Computed values

CuInSSe (I2₁2₁2₁), -0.75% uniaxial strain along [001] | DFT-r2SCAN | lowest optical phonon at the zone centre (negative if imaginary): 61.54 cm⁻¹
CdMgP₄Si₂ (I-4) | DFT-PBEsol | lowest optical phonon at the zone centre (negative if imaginary): 82.49 cm⁻¹ | mean electronic relative permittivity: 9.947 | mean lattice thermal conductivity at 300 K: 11.22 W/(m K) | lattice thermal conductivity across the c axis at 300 K: 11.56 W/(m K) | lattice thermal conductivity along the c axis at 300 K: 10.54 W/(m K) | mean lattice thermal conductivity at 300 K with a single isotope of each element: 11.53 W/(m K)
ordered Cd₀.₆₂₅Hg₀.₃₇₅S (P3m1), -1% biaxial strain in the (0001) plane | Stillinger-Weber (force field) | lowest optical phonon at the zone centre (negative if imaginary): 26.66 cm⁻¹
Li2GaAlO4 (I-4) | DFT (LDA) | lowest optical phonon at the zone centre (negative if imaginary): 248.6 cm⁻¹
Y2OH4 (R-3m) | DFT-r2SCAN | lowest optical phonon at the zone centre (negative if imaginary): 116.0 cm⁻¹ | mean electronic relative permittivity: 6.332 | long-wavelength refractive index (mean over directions): 2.516
Al₃Ga₅Se₇Te (P3m1), -1.5% biaxial strain in the (0001) plane | HSE06+D3(BJ) | lowest optical phonon at the zone centre (negative if imaginary): 14.91 cm⁻¹
CdSnTe₂ (P3m1), +1.5% biaxial strain in the (0001) plane | rVV10 | lowest optical phonon at the zone centre (negative if imaginary): 13.21 cm⁻¹
CCuNSe (P6₃mc) | DFT-PBEsol (remark: doubtful: two programs disagree under PBEsol) | lowest optical phonon at the zone centre (negative if imaginary): 23.90 cm⁻¹
Ti4Co7Ni (P2/m), at 10 GPa | DFT-PBEsol | lowest optical phonon at the zone centre (negative if imaginary): -56.32 cm⁻¹
AlAs₂In₂N (I-4m2) | DFT-PBEsol | lowest optical phonon at the zone centre (negative if imaginary): 59.49 cm⁻¹
w-aluminum nitride | MEAM (force field) | lowest optical phonon at the zone centre (negative if imaginary): 195.4 cm⁻¹
Al₄N₃P (P3m1), on the lattice of Ga4N3P | MACE-MPA-0 (machine-learned potential) | lowest optical phonon at the zone centre (negative if imaginary): 114.7 cm⁻¹
magnesium orthosilicate (Mg₂SiO₄) (Fd-3m), +2% biaxial strain in the (110) plane | DFT-PBEsol | lowest optical phonon at the zone centre (negative if imaginary): 181.9 cm⁻¹ | mean electronic relative permittivity: 3.136 | long-wavelength refractive index (mean over directions): 1.771; vs measured: unstrained Mg2SiO4 (forsterite, Pnma): refractive index 1.63 (at 589 nm, single listed value)
kesterite Ag₂GeSe₄Zn | DFT-r2SCAN | lowest optical phonon at the zone centre (negative if imaginary): 20.60 cm⁻¹ | mean lattice thermal conductivity at 300 K: 0.681 W/(m K) | lattice thermal conductivity across the c axis at 300 K: 0.699 W/(m K) | lattice thermal conductivity along the c axis at 300 K: 0.644 W/(m K) | mean lattice thermal conductivity at 300 K with a single isotope of each element: 0.682 W/(m K)
La₂P₂PdPt (P-6m2), +2% biaxial strain in the (0001) plane, other dimensions held | DFT-r2SCAN | lowest optical phonon at the zone centre (negative if imaginary): 66.07 cm⁻¹
As₂SSc₃ (P-3m1), +3.6% biaxial strain in the (0001) plane | HSE12 | lowest optical phonon at the zone centre (negative if imaginary): 111.1 cm⁻¹
Ba₂O₆SnZr (Fm-3m), at 3 GPa | DFT-PBEsol | lowest optical phonon at the zone centre (negative if imaginary): 19.19 cm⁻¹ | mean electronic relative permittivity: 4.667 | long-wavelength refractive index (mean over directions): 2.160 | birefringence (extraordinary less ordinary index): 0.000
AlGaInP₃ (P3m1) | DFT-r2SCAN | lowest optical phonon at the zone centre (negative if imaginary): 59.44 cm⁻¹ | mean lattice thermal conductivity at 300 K: 37.53 W/(m K) | lattice thermal conductivity across the c axis at 300 K: 42.81 W/(m K) | lattice thermal conductivity along the c axis at 300 K: 26.96 W/(m K) | mean lattice thermal conductivity at 300 K with a single isotope of each element: 38.23 W/(m K)
GeSbScTe₄ (R3m) | DFT (LDA) | lowest optical phonon at the zone centre (negative if imaginary): 39.39 cm⁻¹
In₅Sb₃SnTe (P1), -3.6% uniaxial strain along [010], other dimensions held | PET-OMat-S (machine-learned potential) | lowest optical phonon at the zone centre (negative if imaginary): 40.00 cm⁻¹
Cu₂SSe₃SiSr (P1) | DFT-r2SCAN | lowest optical phonon at the zone centre (negative if imaginary): 42.25 cm⁻¹
AsBeNa (P4/nmm) | DFT-HSE06 | lowest optical phonon at the zone centre (negative if imaginary): 108.5 cm⁻¹
TiTa3Si2 (Fmm2) | DFT-r2SCAN | lowest optical phonon at the zone centre (negative if imaginary): 115.5 cm⁻¹
MoTaW₂ (Immm) | HISS | lowest optical phonon at the zone centre (negative if imaginary): 161.9 cm⁻¹